DFT-r2SCAN predicts that a H interstitial in quartz (SiO₂) (space group P3₂21, trigonal) (net charge -1 e) has a Bader charge of one Si atom 2.8 Å from the defect center of 3.22 e, a Bader charge of one O atom 2.9 Å from the defect center of -1.62 e, a Bader charge of one Si atom 3.0 Å from the defect center of 3.23 e, a Bader charge of one Si atom 3.1 Å from the defect center of 3.23 e, a Bader charge of one O atom 3.2 Å from the defect center of -1.62 e and a Bader charge of one O atom 3.3 Å from the defect center of -1.60 e.
r²SCAN on r²SCAN+rVV10 geometries gives a surface Si atom (bonded to O and 2 Si, and to C of the adsorbate; 1.4 Å below the adsorbate-free surface's top heavy atom) beside reacted C2H4 (inserted into a surface Si-Si bond) on (OH + H)/Si(100)-(2×1) (one pair per dimer, all OH on one side of the row) (areal coverage of 0.85 per square nanometer) (remark: other products may be lower) an atoms-in-molecules (AIM) charge on Si in the ground state of 1.54 e and a Si Bader charge (core-hole state, incl. hole charge) of 0.43 e.